Calculated properties

Q: What does r2SCANh give for PbMg7Hg8O16 (C2/m)?
A: The magnetic moment is 0.00 μB/atom.

Task: estimate the r²SCAN result for Sr2GaO4 (I4/mmm, No. 139).
Answer: magnetic moment 0.14 μB/atom

Task: estimate the r²SCAN result for TmMnGe (P-62m, No. 189) (remark: 4f moments left out).
Answer: magnetic moment 0.00 μB/atom

Task: estimate the r²SCAN result for ordered Zr0.5Ti0.5 (Pmma, No. 51).
Answer: magnetic moment 0.00 μB/atom

Q: What does r²SCAN give for Ba16FeGe15Si16 (R3, No. 146)?
A: The magnetic moment is 0.00 μB/atom.

Task: estimate the HSE result for Cu2Nb8O21 (C2/m).
Answer: magnetic moment 0.00 μB/atom

Task: estimate the r²SCAN result for Ba2Zn2(AsO4)2(TeO3) (P2_1/c, No. 14).
Answer: magnetic moment 0.00 μB/atom

Task: estimate the r²SCAN result for Sr16Nb7SbO24N8 (Amm2, No. 38).
Answer: magnetic moment 0.00 μB/atom

Task: estimate the r²SCAN result for NbPd2Te3 (P21/m).
Answer: magnetic moment 0.00 μB/atom

Task: estimate the r²SCAN result for TaPd6Cd (P4/mmm, No. 123).
Answer: magnetic moment 0.00 μB/atom

Q: What does r²SCAN give for La3YSc4O12 (Pm, No. 6)?
A: The magnetic moment is 0.00 μB/atom.

Task: estimate the r²SCAN result for Hf3Pd5 (P4/mmm, No. 123).
Answer: magnetic moment 0.00 μB/atom

Task: estimate the r²SCAN result for Pt4AlGe3 (Pm, No. 6).
Answer: magnetic moment 0.00 μB/atom

Q: What does HSEsol give for stannite Cu2ZnSiTe4 (I-42m, No. 121)?
A: The magnetic moment is 0.00 μB/atom.

Q: What does r2SCAN+rVV10 give for Sr3Rh2Sb3 (Cmcm, No. 63)?
A: The magnetic moment is 0.00 μB/atom.

Q: What does r²SCAN give for BaNi2(AsO4)2 (R-3, No. 148)?
A: The magnetic moment is 0.00 μB/atom.

Task: estimate the r²SCAN result for La4Rh3Au (Pmm2, No. 25).
Answer: magnetic moment 0.00 μB/atom

Q: What does r2SCANh give for CuInSiTe4 (I-4)?
A: The magnetic moment is 0.00 μB/atom.

Task: estimate the r²SCAN result for LuAsSe (Pnma, No. 62).
Answer: magnetic moment 0.00 μB/atom

Task: estimate the r²SCAN result for Sc5MgAl4 (P4/mmm, No. 123).
Answer: magnetic moment 0.00 μB/atom

Task: estimate the r2SCAN+rVV10 result for Rh2Se9Cl6 (I4_1/a, No. 88).
Answer: magnetic moment 0.00 μB/atom

Q: What does r²SCAN give for FeCuGa (P4/nmm, No. 129)?
A: The magnetic moment is 0.80 μB/atom.

Q: What does r²SCAN give for Y5Mg24 (I-43m)?
A: The magnetic moment is 0.00 μB/atom.

Q: What does r²SCAN give for Au8TaO4(AsO4)7 (C2, No. 5)?
A: The magnetic moment is 0.00 μB/atom.

Q: What does r²SCAN give for YbNi4P2 (P4_2/mnm, No. 136)?
A: The magnetic moment is 0.00 μB/atom.

Q: What does optB86b-vdW give for InSbTe4 (C2/m, No. 12)?
A: The magnetic moment is 0.00 μB/atom.

Q: What does r2SCAN+U give for Y7GaCr8Te8O48 (P-1, No. 2)?
A: The magnetic moment is 0.00 μB/atom.

Task: estimate the r²SCAN result for Y3Pt7Si4 (C2/m).
Answer: magnetic moment 0.00 μB/atom

Q: What does r²SCAN give for Rb3BAs2 (C2/c, No. 15)?
A: The magnetic moment is 0.00 μB/atom.

Q: What does r²SCAN give for PrCuGa2 (Cmmm, No. 65) (remark: 4f moments left out)?
A: The magnetic moment is 0.00 μB/atom.

Q: What does GGA-PBEsol give for Sr4Bi3 (I-43d, No. 220)?
A: The magnetic moment is 0.00 μB/atom.

Task: estimate the r²SCAN result for Tb3Dy2S6 (C2/m, No. 12) (remark: 4f moments left out).
Answer: magnetic moment 0.00 μB/atom